## InN(10-10) clean surface, reaction GeH4(g) → GeH3* + H* (dissociative adsorption; GeH3 goes to the In atom and H to the N atom) at two bonded surface atoms (bare In and bare N), lateral cell area of 1.61 nm²
r2SCAN+rVV10 results
length of the new Ge-In bond in the product: 2.59 Å
length of the new H-N bond in the product: 1.02 Å